{"compound": "amorphous GaF3 (a-GaF3)", "system": "reaction Ga(HCOO)2* + F* + HCOOH(g) → Ga(HCOO)3* + HF(g) at a top Ga atom (originally bonded to 5 F), cell area 1.39 nm²", "method": "rev-vdW-DF2//r2SCAN+rVV10", "remark": "not checked against measurements; one site of one small amorphous model", "reaction energy of the ligand's uptake [eV]": 0.08}
{"compound": "fluorinated monoclinic ZrO2(-111), with 18.0 F per nm²", "system": "reaction Zr(acac)2* + F* + Sn(acac)2(g) → Zr(acac)3* + SnF(acac)(g) at a top Zr atom (originally bonded to 6 F; already out on the surface, 6.4 Å from its lattice site), in a rebuilt form of the surface, 1.33 nm² cell", "method": "rev-vdW-DF2//r2SCAN+rVV10", "remark": "not checked against measurements; crowded by its periodic images; the surface has many rebuilt forms, and lower ones may exist; the surface is metastable, as it has a lower form", "reaction energy of the ligand's uptake [eV]": -0.19}
{"compound": "α-AlF3(01-12) at its fivefold site", "system": "reaction Al* + PEt3(g) → Al(PEt3)* at a top Al atom (originally bonded to 5 F), 1.92 nm² cell", "method": "RPBE//r2SCAN+rVV10", "remark": "not checked against measurements", "reaction energy of the ligand's uptake [eV]": -0.54}
{"compound": "fluorinated bixbyite Y2O3(111), with 3.1 F per nm²", "system": "reaction Y* + F* + H2(g) → YH* + HF(g) at a top Y atom (originally bonded to 3 O and 3 F), 1.94 nm² cell", "method": "ωB97M-V//r2SCAN+rVV10", "remark": "not checked against measurements", "reaction energy of the ligand's uptake [eV]": 2.38}